DFT results

Task: estimate the PBEsol on HSE06 geometries result for interstitial Fe in monoclinic HfO2 in P21/c (charge +2, spin 2, about Ci symmetry, nucleus: Hf with 7 O at 2.04 to 2.22 Å, 2.99 Å from the atom with the most spin, mean of 2 alike).
Answer: net spin on the atom (in its Voronoi cell) 0.002 electrons

Task: estimate the PBEsol on HSE06 geometries result for Cd on Si's site in diamond cubic Si in Fd-3m (charge 0, spin 1, about C3v symmetry, nucleus: Si with 4 Si at 2.36 Å, 3.73 Å from the atom with the most spin, mean of 6 alike) (remark: the ground state is unsure).
Answer: net spin on the atom (in its Voronoi cell) 0.033 electrons

Q: What does PBEsol on HSE06 geometries give for the aluminum–hydrogen complex (Al_Si–H_i) in 4H-silicon carbide in P63mc (4H polytype, charge -1, spin 1/2, on the quasi-cubic site of Si, about Cs symmetry, nucleus: Si with 4 C at 1.87 to 1.91 Å and 1 H at 1.94 Å, 1.94 Å from the atom with the most spin, mean of 2 alike) (remark: this charge is never the stable one)?
A: The net spin on the atom (in its Voronoi cell) is 0.019 electrons.

Q: What does HSE06 give for the fluorine–vacancy complex (F_O–V_Si) in alpha-quartz silica (charge -2, spin 1/2, about C1 symmetry, nucleus: Si with 4 O at 1.61 to 1.62 Å, 4.23 Å from the atom with the most spin) (remark: HSE06, which gave the structure, may spread the hole too far)?
A: The net spin on the atom (in its Voronoi cell) is 0.001 electrons and the net p spin on the atom (in its PAW sphere) is 0.001 electrons.